When an O atom (bonded to 3 In and 1 Ga; 2.68 Å from the defect) at an O vacancy holding one H (charge -1; as H on metal; the missing O was bonded to 1 In and 3 Ga; nearest metals Ga at 2.0 Å, Ga at 2.2 Å, Ga at 2.5 Å, In at 2.5 Å and In at 2.9 Å) in amorphous form of InGaZnO4 is calculated with LAK on r²SCAN geometries (remark: such values missed their lab check; a learned potential made the glass; metals trap two of the electrons, and in HSE06 such forms are almost never as stable as charge +1), the quadrupole coupling C_Q of ¹⁷O is 2.12 MHz.